Relaxed structures from a DFT study of these cases:
- aniline adsorbed on bare cubic TaN(100), distorted
- the reaction aniline → C6H6N* + H* (by C-H scission, on the surface's metal atoms) on bare cubic TaN(100), distorted
- the reaction aniline → NHPh* + H* (by N-H scission, with the H going to the surface's N) on bare cubic TaN(100), distorted
- the reaction aniline → NHPh* + H* (by N-H scission, on the surface's metal atoms) on bare cubic TaN(100), distorted

They can include metastable forms and reference structures, such as a clean host or a free molecule. Learned potentials proposed many of the starting structures, and made any amorphous part.

A slab (C6H7N49Ta48), relaxed in r2SCAN+rVV10 with the first 32 atoms held:
110
Lattice="12.4087 0 0 0 12.4087 0 0 0 25" pbc="T T F"
N 0 0 6
N 3.102 0 6
N 6.204 0 6
N 9.306 0 6
Ta 1.551 1.551 6
Ta 4.653 1.551 6
Ta 7.755 1.551 6
Ta 10.858 1.551 6
N 0 3.102 6
N 3.102 3.102 6
N 6.204 3.102 6
N 9.306 3.102 6
Ta 1.551 4.653 6
Ta 4.653 4.653 6
Ta 7.755 4.653 6
Ta 10.858 4.653 6
N 0 6.204 6
N 3.102 6.204 6
N 6.204 6.204 6
N 9.306 6.204 6
Ta 1.551 7.755 6
Ta 4.653 7.755 6
Ta 7.755 7.755 6
Ta 10.858 7.755 6
N 0 9.306 6
N 3.102 9.306 6
N 6.204 9.306 6
N 9.306 9.306 6
Ta 1.551 10.858 6
Ta 4.653 10.858 6
Ta 7.755 10.858 6
Ta 10.858 10.858 6
Ta 2.888 0.003 8.125
Ta 9.116 0.003 8.111
N 4.583 1.378 8.114
N 10.83 1.376 8.127
N 1.549 1.749 8.125
N 7.756 1.731 8.142
Ta 9.458 3.102 8.12
N 1.543 4.48 8.119
N 7.747 4.474 8.122
N 4.65 4.837 8.079
N 10.83 4.835 8.133
Ta 2.907 6.205 8.073
Ta 9.122 6.204 8.122
N 4.647 7.577 8.08
N 10.83 7.576 8.129
N 1.548 7.935 8.126
N 7.75 7.938 8.121
Ta 9.459 9.308 8.121
N 1.552 10.663 8.127
N 7.761 10.683 8.141
N 4.584 11.037 8.114
N 10.825 11.035 8.127
Ta 0.109 0 8.225
Ta 6.267 0.002 8.212
Ta 3.284 3.127 8.156
Ta 6.051 3.104 8.233
Ta 3.289 9.289 8.155
Ta 6.053 9.309 8.229
Ta 12.283 3.123 8.269
Ta 0.137 6.206 8.277
Ta 6.292 6.208 8.287
Ta 12.283 9.29 8.264
Ta 1.446 1.49 10.221
Ta 4.753 1.482 10.226
Ta 7.61 1.459 10.244
Ta 10.935 1.58 10.219
Ta 10.926 4.566 10.224
Ta 7.646 4.729 10.227
N 3.106 6.209 10.179
Ta 7.648 7.682 10.225
Ta 10.925 7.836 10.22
Ta 10.941 10.82 10.219
Ta 1.447 10.909 10.222
Ta 4.754 10.927 10.224
Ta 7.612 10.958 10.242
N 3.089 3.046 10.324
Ta 4.654 4.637 10.307
Ta 1.481 4.72 10.346
Ta 1.48 7.661 10.325
Ta 4.68 7.769 10.312
N 3.097 9.361 10.314
N 9.28 0.001 10.366
N 9.297 3.09 10.364
N 9.27 6.204 10.372
N 9.301 9.318 10.363
N 3.073 12.407 10.403
N 6.222 3.093 10.61
N 6.16 6.199 10.623
N 12.248 6.197 10.599
N 6.23 9.324 10.602
N 0.042 3.089 10.667
N 0.048 9.305 10.668
N 12.338 12.406 10.689
N 6.173 0.002 10.923
C 2.311 5.015 12.516
C 3.968 7.461 12.549
C 3.845 4.948 12.557
C 2.452 7.501 12.598
C 1.746 6.313 12.752
C 4.505 6.167 12.91
H 2.001 8.41 12.989
H 4.223 4.087 13.112
H 1.823 4.219 13.081
H 0.704 6.366 13.057
H 4.418 8.269 13.131
H 6.283 6.935 13.512
H 6.185 5.241 13.567
N 5.688 6.12 13.561

A slab (C6H7N49Ta48), relaxed in r2SCAN+rVV10 with the first 32 atoms held:
110
Lattice="12.4087 0 0 0 12.4087 0 0 0 25" pbc="T T F"
N 0 0 6
N 3.102 0 6
N 6.204 0 6
N 9.306 0 6
Ta 1.551 1.551 6
Ta 4.653 1.551 6
Ta 7.755 1.551 6
Ta 10.858 1.551 6
N 0 3.102 6
N 3.102 3.102 6
N 6.204 3.102 6
N 9.306 3.102 6
Ta 1.551 4.653 6
Ta 4.653 4.653 6
Ta 7.755 4.653 6
Ta 10.858 4.653 6
N 0 6.204 6
N 3.102 6.204 6
N 6.204 6.204 6
N 9.306 6.204 6
Ta 1.551 7.755 6
Ta 4.653 7.755 6
Ta 7.755 7.755 6
Ta 10.858 7.755 6
N 0 9.306 6
N 3.102 9.306 6
N 6.204 9.306 6
N 9.306 9.306 6
Ta 1.551 10.858 6
Ta 4.653 10.858 6
Ta 7.755 10.858 6
Ta 10.858 10.858 6
N 4.593 1.36 8.103
N 10.847 1.402 8.126
N 7.798 1.693 8.138
N 1.546 1.752 8.068
Ta 3.303 3.112 8.122
Ta 9.45 3.143 8.128
N 1.552 4.479 8.091
N 7.727 4.457 8.131
N 4.646 4.819 8.091
N 10.9 4.843 8.109
Ta 9.173 6.153 8.123
N 4.639 7.54 8.098
N 10.816 7.605 8.142
N 1.625 7.945 8.11
N 7.782 7.893 8.135
Ta 9.443 9.343 8.115
N 1.611 10.672 8.109
N 4.603 11.035 8.11
Ta 9.176 12.363 8.116
Ta 0.157 0.007 8.229
Ta 2.879 0.017 8.172
Ta 6.046 3.083 8.206
Ta 0.165 6.226 8.192
Ta 2.9 6.184 8.154
Ta 3.329 9.288 8.159
Ta 6.057 9.287 8.21
Ta 12.34 9.309 8.229
N 7.736 10.676 8.151
N 10.881 11.027 8.155
Ta 6.276 12.399 8.23
Ta 12.321 3.124 8.306
Ta 6.291 6.161 8.288
Ta 7.625 1.435 10.24
Ta 4.777 1.472 10.226
Ta 10.921 1.613 10.227
N 3.118 3.097 10.215
Ta 10.91 4.554 10.219
Ta 7.665 4.744 10.234
Ta 4.742 7.748 10.21
Ta 7.668 7.654 10.231
Ta 1.437 7.831 10.225
Ta 10.998 7.857 10.239
Ta 1.437 10.76 10.237
Ta 4.779 10.942 10.237
Ta 1.491 1.569 10.274
N 3.082 6.204 10.295
Ta 10.992 10.73 10.254
Ta 7.634 10.976 10.251
N 9.293 3.077 10.376
Ta 1.447 4.599 10.351
Ta 4.756 4.667 10.399
N 9.316 6.21 10.372
N 3.14 9.31 10.385
N 9.318 9.297 10.353
N 3.088 12.39 10.39
N 9.304 12.398 10.363
N 6.265 3.076 10.527
N 12.368 6.205 10.539
N 6.254 9.311 10.564
N 12.361 12.385 10.579
N 12.371 3.07 10.683
N 6.183 6.231 10.75
N 0.026 9.296 10.944
N 6.19 12.405 10.953
N 1.803 1.825 12.579
C 1.757 4.313 12.654
C 4.581 4.366 12.704
C 2.519 3.063 12.831
H 2.334 1.031 12.929
C 3.866 3.079 12.91
H 0.895 1.827 13.042
H 4.435 2.152 13.022
H 0.725 4.221 13.009
H 5.607 4.339 13.08
C 2.465 5.474 13.239
C 3.809 5.507 13.249
H 1.875 6.305 13.614
H 4.348 6.368 13.634

A slab (C6H7N49Ta48), relaxed in r2SCAN+rVV10 with the first 32 atoms held:
110
Lattice="12.4087 0 0 0 12.4087 0 0 0 25" pbc="T T F"
N 0 0 6
N 3.102 0 6
N 6.204 0 6
N 9.306 0 6
Ta 1.551 1.551 6
Ta 4.653 1.551 6
Ta 7.755 1.551 6
Ta 10.858 1.551 6
N 0 3.102 6
N 3.102 3.102 6
N 6.204 3.102 6
N 9.306 3.102 6
Ta 1.551 4.653 6
Ta 4.653 4.653 6
Ta 7.755 4.653 6
Ta 10.858 4.653 6
N 0 6.204 6
N 3.102 6.204 6
N 6.204 6.204 6
N 9.306 6.204 6
Ta 1.551 7.755 6
Ta 4.653 7.755 6
Ta 7.755 7.755 6
Ta 10.858 7.755 6
N 0 9.306 6
N 3.102 9.306 6
N 6.204 9.306 6
N 9.306 9.306 6
Ta 1.551 10.858 6
Ta 4.653 10.858 6
Ta 7.755 10.858 6
Ta 10.858 10.858 6
N 4.553 4.818 8.049
N 4.628 7.552 8.042
Ta 0.242 0.004 8.133
N 4.789 1.371 8.096
N 10.978 1.379 8.089
N 7.739 1.744 8.112
N 1.509 1.765 8.132
N 7.808 4.416 8.08
N 1.604 4.46 8.141
N 10.735 4.832 8.101
Ta 6.323 6.118 8.119
Ta 2.898 6.212 8.13
N 10.727 7.561 8.111
N 7.739 7.911 8.089
N 1.522 10.65 8.137
N 7.739 10.639 8.133
N 4.761 11.028 8.097
N 10.969 11.018 8.088
Ta 6.442 12.396 8.137
Ta 3.058 0.003 8.168
Ta 3.272 3.06 8.188
Ta 9.477 3.068 8.202
Ta 6.045 3.159 8.212
Ta 12.246 3.161 8.16
Ta 0.039 6.203 8.186
N 1.576 7.95 8.153
Ta 3.264 9.312 8.223
Ta 6.035 9.259 8.207
Ta 9.459 9.315 8.198
Ta 12.236 9.25 8.153
Ta 9.265 12.4 8.166
Ta 9.058 6.185 8.287
Ta 7.892 1.426 10.213
Ta 1.688 1.479 10.223
Ta 4.553 1.454 10.201
Ta 10.759 1.455 10.209
Ta 10.975 4.742 10.225
Ta 1.411 4.784 10.23
Ta 1.371 7.659 10.239
Ta 10.951 7.665 10.226
Ta 7.9 10.948 10.226
Ta 10.754 10.925 10.207
Ta 1.689 10.97 10.236
Ta 4.545 10.982 10.209
N 6.252 2.934 10.342
Ta 4.785 4.584 10.339
Ta 7.729 4.714 10.309
N 6.09 6.236 10.258
Ta 4.612 7.931 10.264
N 0.04 0.005 10.406
N 0.025 3.045 10.403
N 3.045 6.224 10.358
Ta 7.679 7.618 10.374
N 6.236 9.397 10.376
N 12.406 9.371 10.408
N 6.247 12.394 10.409
N 3.088 3.145 10.454
N 9.312 3.136 10.455
N 9.374 6.209 10.498
N 9.295 9.24 10.461
N 3.011 9.326 10.498
N 3.117 0.017 10.937
N 9.349 12.399 10.908
N 12.382 6.205 10.952
N 4.856 8.249 12.541
C 5.403 4.588 12.578
C 7.061 7.088 12.591
C 6.892 4.58 12.661
C 7.637 5.737 12.732
C 5.593 7.038 12.814
H 5.388 9.089 12.754
H 7.389 3.641 12.891
C 4.859 5.903 12.91
H 8.696 5.662 12.957
H 3.782 5.996 13.029
H 3.967 8.28 13.033
H 4.944 3.748 13.104
H 7.561 7.826 13.232

A slab (C6H7N49Ta48), relaxed in r2SCAN+rVV10 with the first 32 atoms held:
110
Lattice="12.4087 0 0 0 12.4087 0 0 0 25" pbc="T T F"
N 0 0 6
N 3.102 0 6
N 6.204 0 6
N 9.306 0 6
Ta 1.551 1.551 6
Ta 4.653 1.551 6
Ta 7.755 1.551 6
Ta 10.858 1.551 6
N 0 3.102 6
N 3.102 3.102 6
N 6.204 3.102 6
N 9.306 3.102 6
Ta 1.551 4.653 6
Ta 4.653 4.653 6
Ta 7.755 4.653 6
Ta 10.858 4.653 6
N 0 6.204 6
N 3.102 6.204 6
N 6.204 6.204 6
N 9.306 6.204 6
Ta 1.551 7.755 6
Ta 4.653 7.755 6
Ta 7.755 7.755 6
Ta 10.858 7.755 6
N 0 9.306 6
N 3.102 9.306 6
N 6.204 9.306 6
N 9.306 9.306 6
Ta 1.551 10.858 6
Ta 4.653 10.858 6
Ta 7.755 10.858 6
Ta 10.858 10.858 6
Ta 2.87 -0.001 8.144
N 4.591 1.364 8.107
N 10.823 1.392 8.142
N 1.59 1.745 8.105
N 7.762 1.718 8.144
Ta 3.298 3.119 8.144
Ta 9.444 3.133 8.147
N 1.583 4.49 8.12
N 7.731 4.491 8.093
N 10.868 4.823 8.113
N 4.647 4.856 8.114
Ta 2.903 6.217 8.141
Ta 9.144 6.198 8.08
N 4.657 7.554 8.111
N 10.852 7.602 8.1
N 1.57 7.945 8.119
N 7.738 7.91 8.098
Ta 3.292 9.284 8.138
Ta 9.446 9.296 8.143
N 1.576 10.666 8.109
N 4.588 11.037 8.111
N 10.84 11.026 8.139
Ta 9.146 12.398 8.116
Ta 0.126 0.006 8.194
Ta 6.061 3.11 8.232
Ta 12.311 3.112 8.243
Ta 0.134 6.218 8.195
Ta 6.065 9.296 8.238
N 7.752 10.68 8.159
Ta 6.283 12.399 8.227
Ta 6.354 6.197 8.316
Ta 12.295 9.3 8.27
Ta 7.622 1.433 10.243
Ta 4.753 1.494 10.221
Ta 1.421 1.627 10.225
Ta 1.412 4.538 10.231
Ta 4.712 4.608 10.207
N 9.362 6.208 10.181
Ta 1.442 7.839 10.219
Ta 4.712 7.798 10.208
Ta 10.95 10.744 10.245
Ta 1.435 10.809 10.219
Ta 4.753 10.898 10.226
Ta 10.97 1.667 10.251
Ta 10.924 4.576 10.29
N 3.052 6.2 10.32
Ta 7.679 7.637 10.341
Ta 10.936 7.809 10.331
Ta 7.621 10.961 10.257
N 9.287 12.404 10.343
N 3.059 0.001 10.351
N 3.12 3.08 10.409
N 9.289 3.07 10.356
Ta 7.684 4.752 10.372
N 3.127 9.326 10.413
N 9.289 9.317 10.351
N 12.362 0.001 10.545
N 0.04 6.195 10.461
N 6.241 3.095 10.592
N 6.047 6.197 10.628
N 6.242 9.303 10.612
N 0.029 9.33 10.843
N 0.006 3.085 10.939
N 6.147 12.403 10.877
C 8.182 5.404 12.518
C 8.045 6.933 12.599
C 10.535 7.215 12.591
C 10.643 5.728 12.736
C 9.536 4.925 12.781
C 9.202 7.699 12.896
H 11.603 5.324 13.043
H 9.662 3.88 13.05
H 7.148 7.279 13.114
H 7.455 4.894 13.16
H 11.306 7.743 13.156
H 9.853 9.567 13.354
N 9.081 8.923 13.458
H 8.169 9.357 13.457

A slab (C6H7N49Ta48), relaxed in r2SCAN+rVV10 with the first 32 atoms held:
110
Lattice="12.4087 0 0 0 12.4087 0 0 0 25" pbc="T T F"
N 0 0 6
N 3.102 0 6
N 6.204 0 6
N 9.306 0 6
Ta 1.551 1.551 6
Ta 4.653 1.551 6
Ta 7.755 1.551 6
Ta 10.858 1.551 6
N 0 3.102 6
N 3.102 3.102 6
N 6.204 3.102 6
N 9.306 3.102 6
Ta 1.551 4.653 6
Ta 4.653 4.653 6
Ta 7.755 4.653 6
Ta 10.858 4.653 6
N 0 6.204 6
N 3.102 6.204 6
N 6.204 6.204 6
N 9.306 6.204 6
Ta 1.551 7.755 6
Ta 4.653 7.755 6
Ta 7.755 7.755 6
Ta 10.858 7.755 6
N 0 9.306 6
N 3.102 9.306 6
N 6.204 9.306 6
N 9.306 9.306 6
Ta 1.551 10.858 6
Ta 4.653 10.858 6
Ta 7.755 10.858 6
Ta 10.858 10.858 6
N 4.625 1.363 8.129
N 10.83 1.364 8.148
N 1.599 1.731 8.106
N 7.812 1.732 8.104
Ta 3.301 3.113 8.129
Ta 9.502 3.117 8.129
N 1.603 4.477 8.107
N 7.802 4.492 8.11
N 4.653 4.842 8.138
N 10.853 4.848 8.128
N 4.659 7.566 8.131
N 10.866 7.571 8.119
N 1.596 7.926 8.103
N 7.757 7.932 8.063
Ta 3.294 9.295 8.132
Ta 9.474 9.284 8.137
N 1.604 10.683 8.102
N 7.792 10.676 8.107
N 4.621 11.054 8.125
Ta 2.908 0.003 8.159
Ta 6.331 0.005 8.201
Ta 6.136 3.11 8.214
Ta 12.33 3.102 8.214
Ta 0.148 6.2 8.203
Ta 2.932 6.203 8.157
Ta 9.132 6.223 8.154
Ta 6.115 9.305 8.234
Ta 12.33 9.31 8.212
N 10.822 11.033 8.153
Ta 0.124 12.406 8.197
Ta 9.117 12.404 8.159
Ta 6.356 6.204 8.256
Ta 1.448 1.607 10.218
Ta 4.78 1.644 10.236
Ta 7.643 1.599 10.217
Ta 10.997 1.649 10.243
Ta 4.779 4.543 10.246
Ta 1.448 4.594 10.219
Ta 10.987 4.551 10.242
Ta 1.453 7.834 10.22
Ta 4.763 7.864 10.245
Ta 11.005 7.869 10.23
Ta 1.444 10.789 10.218
Ta 4.768 10.774 10.232
Ta 7.648 10.825 10.221
N 3.08 0.001 10.317
N 9.285 0.002 10.318
Ta 7.659 4.594 10.268
N 3.084 6.206 10.314
N 9.329 6.192 10.273
Ta 7.7 7.767 10.261
Ta 10.999 10.755 10.255
N 3.126 3.096 10.408
N 9.333 3.087 10.368
N 3.124 9.317 10.425
N 9.337 9.321 10.411
N 12.397 6.211 10.549
N 6.171 0.001 10.586
N 6.139 6.206 10.56
N 12.382 12.407 10.571
N 6.219 9.323 10.846
N 0.045 3.098 10.896
N 6.21 3.083 10.914
N 0.029 9.305 10.936
N 7.888 7.621 12.587
H 6.929 7.7 12.92
H 8.397 8.454 12.87
H 6.727 5.246 12.963
C 8.534 6.422 13.015
C 7.807 5.224 13.052
C 9.902 6.418 13.241
H 10.461 7.351 13.217
C 8.472 4.025 13.33
H 7.898 3.109 13.39
C 10.566 5.206 13.444
C 9.853 4.011 13.5
H 11.64 5.207 13.592
H 10.374 3.078 13.674

A slab (C6H7N49Ta48), relaxed in r2SCAN+rVV10 with the first 32 atoms held:
110
Lattice="12.4087 0 0 0 12.4087 0 0 0 25" pbc="T T F"
N 0 0 6
N 3.102 0 6
N 6.204 0 6
N 9.306 0 6
Ta 1.551 1.551 6
Ta 4.653 1.551 6
Ta 7.755 1.551 6
Ta 10.858 1.551 6
N 0 3.102 6
N 3.102 3.102 6
N 6.204 3.102 6
N 9.306 3.102 6
Ta 1.551 4.653 6
Ta 4.653 4.653 6
Ta 7.755 4.653 6
Ta 10.858 4.653 6
N 0 6.204 6
N 3.102 6.204 6
N 6.204 6.204 6
N 9.306 6.204 6
Ta 1.551 7.755 6
Ta 4.653 7.755 6
Ta 7.755 7.755 6
Ta 10.858 7.755 6
N 0 9.306 6
N 3.102 9.306 6
N 6.204 9.306 6
N 9.306 9.306 6
Ta 1.551 10.858 6
Ta 4.653 10.858 6
Ta 7.755 10.858 6
Ta 10.858 10.858 6
N 4.608 1.371 8.116
N 10.842 1.38 8.142
N 1.591 1.743 8.102
N 7.762 1.72 8.145
Ta 9.445 3.105 8.116
N 1.593 4.467 8.089
N 7.759 4.488 8.142
N 4.639 4.849 8.066
N 10.849 4.824 8.137
Ta 9.166 6.206 8.116
N 4.618 7.562 8.106
N 10.856 7.581 8.145
N 1.607 7.935 8.109
N 7.766 7.931 8.133
Ta 9.453 9.298 8.115
N 1.606 10.669 8.107
N 7.769 10.682 8.134
N 4.598 11.046 8.101
N 10.845 11.024 8.144
Ta 9.158 12.406 8.115
Ta 2.881 0.006 8.163
Ta 6.28 0.005 8.231
Ta 3.326 3.116 8.155
Ta 6.053 3.105 8.232
Ta 12.318 3.098 8.227
Ta 0.154 6.203 8.193
Ta 2.902 6.197 8.171
Ta 3.324 9.298 8.16
Ta 6.057 9.307 8.194
Ta 12.332 9.304 8.228
Ta 0.145 12.406 8.194
Ta 6.295 6.199 8.255
Ta 7.635 1.418 10.249
Ta 1.427 1.63 10.231
Ta 10.982 1.666 10.243
Ta 10.976 4.541 10.237
Ta 1.416 4.587 10.21
Ta 7.646 7.647 10.238
Ta 4.778 7.685 10.23
Ta 1.43 7.836 10.229
Ta 10.986 7.871 10.243
Ta 10.986 10.741 10.243
Ta 1.429 10.768 10.223
Ta 4.784 10.931 10.222
Ta 7.638 10.963 10.238
Ta 4.772 1.459 10.276
N 3.114 3.085 10.302
N 9.321 3.098 10.348
Ta 4.736 4.681 10.267
Ta 7.646 4.775 10.251
N 3.066 12.399 10.331
N 9.302 12.402 10.349
N 3.059 6.206 10.377
N 9.309 6.206 10.355
N 3.141 9.311 10.363
N 9.318 9.307 10.352
N 6.279 3.097 10.536
N 6.24 9.301 10.55
N 12.372 12.403 10.544
N 12.376 6.209 10.55
N 0.006 3.112 10.912
N 6.204 6.218 10.886
N 0.021 9.306 10.934
N 6.217 12.38 10.948
N 4.556 4.515 12.597
H 5.741 2.147 12.939
H 5.516 4.604 12.923
H 4.041 5.342 12.889
C 4.662 2.115 13.043
C 3.926 3.309 13.028
C 4.009 0.909 13.314
C 2.563 3.292 13.276
H 1.995 4.219 13.265
H 4.592 12.406 13.357
C 2.631 0.883 13.511
C 1.911 2.073 13.488
H 0.841 2.069 13.654
H 2.123 12.352 13.689

A slab (C6H7N49Ta48), relaxed in r2SCAN+rVV10 with the first 32 atoms held:
110
Lattice="12.4087 0 0 0 12.4087 0 0 0 25" pbc="T T F"
N 0 0 6
N 3.102 0 6
N 6.204 0 6
N 9.306 0 6
Ta 1.551 1.551 6
Ta 4.653 1.551 6
Ta 7.755 1.551 6
Ta 10.858 1.551 6
N 0 3.102 6
N 3.102 3.102 6
N 6.204 3.102 6
N 9.306 3.102 6
Ta 1.551 4.653 6
Ta 4.653 4.653 6
Ta 7.755 4.653 6
Ta 10.858 4.653 6
N 0 6.204 6
N 3.102 6.204 6
N 6.204 6.204 6
N 9.306 6.204 6
Ta 1.551 7.755 6
Ta 4.653 7.755 6
Ta 7.755 7.755 6
Ta 10.858 7.755 6
N 0 9.306 6
N 3.102 9.306 6
N 6.204 9.306 6
N 9.306 9.306 6
Ta 1.551 10.858 6
Ta 4.653 10.858 6
Ta 7.755 10.858 6
Ta 10.858 10.858 6
Ta 2.927 0.032 8.142
N 4.659 1.371 8.14
N 10.84 1.357 8.109
N 1.57 1.738 8.1
N 7.811 1.702 8.114
Ta 3.282 3.093 8.125
Ta 9.484 3.101 8.128
N 1.564 4.453 8.111
N 7.798 4.483 8.108
N 4.647 4.817 8.14
N 10.837 4.844 8.144
Ta 2.92 6.152 8.131
Ta 9.131 6.209 8.137
N 4.616 7.551 8.118
N 1.618 7.897 8.116
N 7.761 7.939 8.104
Ta 9.486 9.315 8.118
N 1.61 10.704 8.132
N 7.752 10.655 8.1
N 10.871 11.006 8.146
N 4.639 11.053 8.11
Ta 9.134 12.372 8.134
Ta 6.125 3.093 8.221
Ta 12.302 3.102 8.23
Ta 0.127 6.204 8.213
Ta 6.325 6.194 8.227
N 10.846 7.59 8.182
Ta 3.28 9.303 8.154
Ta 6.077 9.307 8.249
Ta 12.341 9.307 8.244
Ta 0.141 12.389 8.2
Ta 6.356 12.402 8.251
N 9.312 0.018 10.25
Ta 1.464 1.589 10.203
Ta 7.637 1.616 10.237
Ta 4.785 1.658 10.249
Ta 10.971 1.654 10.213
Ta 1.454 4.628 10.217
Ta 4.783 4.559 10.248
Ta 7.646 4.597 10.225
Ta 10.968 4.57 10.24
Ta 7.675 7.67 10.199
Ta 1.464 7.811 10.233
Ta 4.733 7.799 10.217
Ta 1.425 10.737 10.244
Ta 4.712 10.769 10.207
N 3.079 6.209 10.32
N 9.298 6.194 10.342
Ta 11.008 7.84 10.267
N 9.311 9.262 10.314
Ta 7.678 10.918 10.277
N 3.064 12.384 10.303
N 3.122 3.108 10.413
N 9.317 3.104 10.411
Ta 10.955 10.743 10.402
N 6.126 0.019 10.546
N 12.406 0.006 10.509
N 3.123 9.289 10.468
N 6.159 6.188 10.639
N 12.384 6.195 10.61
N 6.261 9.277 10.631
N 0.041 3.102 10.811
N 6.219 3.109 10.944
N 0.075 9.224 11.256
H 0.018 9.219 12.283
N 10.634 11.07 12.5
H 8.382 9.679 12.595
C 8.249 10.74 12.778
H 11.368 11.697 12.824
C 9.424 11.537 12.925
H 6.146 10.552 13.168
C 7.001 11.219 13.217
C 9.257 0.419 13.471
H 10.132 1.051 13.594
C 6.861 0.097 13.712
C 8.004 0.892 13.832
H 5.892 0.477 14.007
H 7.915 1.898 14.229

A slab (C6H7N49Ta48), relaxed in r2SCAN+rVV10 with the first 32 atoms held:
110
Lattice="12.4087 0 0 0 12.4087 0 0 0 25" pbc="T T F"
N 0 0 6
N 3.102 0 6
N 6.204 0 6
N 9.306 0 6
Ta 1.551 1.551 6
Ta 4.653 1.551 6
Ta 7.755 1.551 6
Ta 10.858 1.551 6
N 0 3.102 6
N 3.102 3.102 6
N 6.204 3.102 6
N 9.306 3.102 6
Ta 1.551 4.653 6
Ta 4.653 4.653 6
Ta 7.755 4.653 6
Ta 10.858 4.653 6
N 0 6.204 6
N 3.102 6.204 6
N 6.204 6.204 6
N 9.306 6.204 6
Ta 1.551 7.755 6
Ta 4.653 7.755 6
Ta 7.755 7.755 6
Ta 10.858 7.755 6
N 0 9.306 6
N 3.102 9.306 6
N 6.204 9.306 6
N 9.306 9.306 6
Ta 1.551 10.858 6
Ta 4.653 10.858 6
Ta 7.755 10.858 6
Ta 10.858 10.858 6
N 4.683 4.853 8.043
N 4.596 1.364 8.103
N 10.83 1.379 8.147
N 1.598 1.738 8.105
N 7.777 1.719 8.137
Ta 9.45 3.127 8.118
N 1.6 4.466 8.102
N 7.757 4.505 8.075
N 10.868 4.831 8.128
Ta 9.172 6.223 8.139
N 4.677 7.549 8.093
N 10.891 7.579 8.136
N 1.604 7.924 8.114
N 7.717 7.903 8.08
Ta 3.311 9.286 8.144
Ta 9.436 9.258 8.127
N 1.6 10.664 8.106
N 4.587 11.049 8.107
N 10.83 10.999 8.145
Ta 9.15 12.393 8.112
Ta 3.332 3.134 8.165
Ta 6.062 3.125 8.226
Ta 12.324 3.097 8.223
Ta 0.171 6.201 8.189
Ta 2.936 6.189 8.159
Ta 6.063 9.304 8.225
Ta 12.331 9.298 8.238
N 7.773 10.668 8.153
Ta 0.135 12.401 8.188
Ta 2.874 12.405 8.157
Ta 6.288 12.397 8.219
Ta 6.357 6.169 8.348
Ta 7.629 1.43 10.233
Ta 4.774 1.477 10.216
Ta 1.435 1.63 10.22
Ta 10.985 1.66 10.241
Ta 10.988 4.541 10.232
Ta 1.431 4.567 10.218
Ta 1.45 7.829 10.225
Ta 4.712 7.829 10.199
Ta 11 7.848 10.236
Ta 10.983 10.731 10.243
Ta 1.442 10.774 10.221
Ta 4.761 10.93 10.225
N 9.331 3.088 10.339
N 3.067 6.206 10.333
N 9.401 6.204 10.317
Ta 7.718 7.636 10.296
Ta 7.624 10.969 10.25
N 9.297 12.4 10.343
N 3.066 0 10.352
N 3.105 3.059 10.37
Ta 4.703 4.639 10.389
Ta 7.706 4.758 10.407
N 3.136 9.335 10.423
N 9.326 9.304 10.373
N 6.265 3.081 10.517
N 0.001 6.202 10.541
N 12.373 12.398 10.537
N 6.082 6.241 10.601
N 6.24 9.32 10.588
N 0.022 3.093 10.919
N 0.026 9.301 10.912
N 6.176 12.406 10.909
H 4.612 4.521 12.164
N 7.821 7.495 12.546
C 7.97 5 12.582
H 8.134 2.879 12.92
H 6.917 7.857 12.851
H 8.501 8.185 12.864
C 8.07 6.222 13.257
C 8.194 3.864 13.38
C 8.387 6.32 14.607
C 8.501 3.933 14.733
H 8.456 7.296 15.08
H 8.665 3.023 15.3
C 8.609 5.17 15.353
H 8.857 5.245 16.405
